Simulation summary

clean Cu(100), ordered monolayer of the phosphonic acid C6H7O3P (R-PO(OH)2 → RPO3H* + ½ H2, R = phenyl), packing density 3.94 molecules/nm², 2 per supercell | optB88-vdW on rev-vdW-DF2 geometries (remark: this kind of calculation missed its lab check; such changes were mostly too negative; noisy by about 0.05 eV) | change in work function on coating: -1.74 eV
Hf(MeCp)2Me(OMe) adsorbed on dried amorphous SiO2, with strained, exposed Si and 1.4 free OH per nm², molecularly adsorbed at 0.69 per nm² | r2SCAN+rVV10 (remark: this method missed its lab check; one small patch, and a learned potential made the glass; the surface is metastable, as it has a lower form) | adsorption energy (negative if bound): -2.16 eV
low-density a-InGaZnO$_{4}$ model with ρ = 5.53 g·cm⁻³, In atom (bonded to 5 O; to 6 O without the defect; 2.42 Å from the defect) at an O vacancy (charge +2; the missing O was bonded to 3 In and 1 Ga; nearest metals Ga at 2.1 Å, In at 2.4 Å, In at 2.4 Å, In at 2.6 Å and In at 3.1 Å) | r2SCAN (remark: such values missed their lab check, which had only other elements; a learned potential made the glass) | quadrupole coupling C_Q of ¹¹⁵In: 190 MHz | field-gradient asymmetry η: 0.36
reaction H$_{2}$O* + I* → HI* + OH* on Al-terminated γ-TiAl(110) | rev-vdW-DF2 (remark: not checked against measurements) | reaction energy (each species adsorbed separately): 0.45 eV